Cd3Hg3SSe5 in P3m1, no. 156; Stillinger-Weber (force field); shear modulus (Hill average): 25.62 GPa; Young's modulus (Hill average): 66.40 GPa; elastic constant C11: 90.24 GPa; elastic constant C12: 37.45 GPa; elastic constant C13: 34.29 GPa; elastic constant C33: 94.90 GPa
CaZn2P2 in P-3m1, no. 164, (10-10)-plane biaxial strain: -3%; MACE-MPA-0+D3(BJ) (machine-learned potential); energy relative to the unstrained cell: 16.55 meV/atom; mean in-plane stress, positive in tension: -4.884 GPa